With PBEsol, we obtain for gold on the silver site in rhombohedral AgAl6 in R-3, rhombohedral (on 1 of 4 sublattice sites) an a of 7.519 Å, a unit-cell edge length c of 7.006 Å, an average bond length at the dopant site (12 nearest neighbors) of 2.849 Å and an atomic volume change ΔΩ/Ω_0 of -0.174 %.